DFT results

crystal; system; theory; mean Bader charge of the F bonded to it (before the kick) [e]
F/Al(111) at a coverage of 3.6 atoms/nm²; recoil ejection of AlF from the surface, AlF kicked as a whole normal to and out of the surface, 3 Al-Al and 2 Al-F bonds to the surface, Al lying 1.57 Å below the top atom, 0.83 nm² lateral cell, 0 K; r2SCAN; -0.94